Simulation summary

F-43m CdSe(110) on C2/m BaBiO3(10-1); r2SCAN+rVV10; interface separation energy 0.803 J m⁻²; closest atomic contact across the interface 1.80 Å; interface dipole potential 0.307 eV